Simulation summary

When Dy2AsSe (space group Pmmn, orthorhombic) is calculated with r2SCAN+rVV10, the modulus of rigidity is 56 GPa and the Young's modulus E is 139 GPa. When Heusler Co2FeGa is calculated with r2SCAN, the lowest E_f (antisite pair) is 0.58 eV. We ran r2SCAN on Zr4CO (space group Pnc2, orthorhombic) and found that its elongation of the equilibrium crystal shape is 1.03, its flatness of the Wulff construction is 1.14, its Wulff area ratio A_{hkl}/A_total for the dominant form is 43 %, its ⟨γ⟩_Wulff is 1.787 J/m², its formation energy at a particle size of 5 nm is -1.072 eV per atom and its sphericity of the equilibrium crystal shape is 0.93. When GaAl2As3 (space group Cc, monoclinic) is calculated with the study of doping limits (r2SCAN, against HSE06's band edges), the p-type Fermi-level pinning energy above the valence-band maximum is -0.44 eV, the n-type pinning energy below the CBM is -0.14 eV and the min(n-type doping limit below CBM, p-type doping limit above VBM) is -0.44 eV.